First-principles data

At the rSCAN level, CaPd2As2 (I4/mmm, tetragonal) shows a mean atomic volume of 19 Å3/atom. At the PET-OMat-S+D3(BJ) (machine-learned potential) level, BST50 (Fm-3m, cubic) ((110)-plane biaxial strain: +0.5%) shows a mean atomic volume of 13 Å3/atom.